First-principles data

Compound, Symmetry, Case, Method, Remark, Result
CsK2CdF5, "Immm, no. 71", -, DFT-r2SCAN, -, volume 19.5 Å³ per atom
CoNiCu, "P4/nmm, no. 129", "(1 0 0) face, t_film = 3.7 Å", DFT-PBEsol, -, density of states within about 0.2 eV of the Fermi level 0.990 states/eV per atom; spin polarisation near the Fermi level -66.85 %; largest spin moment on one atom 1.893 μB
AgNbSe3, Cmcm, -, DFT-PBEsol, -, energy of formation -0.57 eV per atom
AgHg2InSe4, "I-42m, no. 121", -, PET-MAD-S 1.6 (machine-learned potential), -, energy of formation -0.39 eV per atom
AlIn4P2Sb3, "Cm, no. 8", -, DFT-HSE06, doubtful: it includes the strain energy of another functional's geometry, energy of mixing from In5P2Sb3 and Al5P2Sb3 in the Imm2 structure 13.18 meV/atom
MoSi2-type Ti2Pd, "I4/mmm, no. 139", "W substituting for Pd, on 1 of 9 sublattice sites", DFT-r2SCAN, -, lattice constant a 3.106 Å; lattice constant c 9.904 Å; mean distance from the doped site to its 8 nearest neighbours 2.706 Å; change in volume per atom -0.044 %
FePt2Ni8, -, "(100) film, thickness t ≈ 12 Å (ordered-cell indices), Mn substitution at the outermost Pt sites", DFT-HSE06, -, net moment 1.32 μB per atom
HfTi5Ga6, Immm, "(001) surface, 17.9 Å film", HISS, -, density of states within about 0.2 eV of the Fermi level 0.524 states/eV per atom